Within GGA-PBEsol, MgCd₂Zn₂HgO₆ (Cm) is found to have an energy of mixing from MgCd2Zn3O6 and MgCd2Hg3O6 in the Cm structure of 1.459 meV/atom.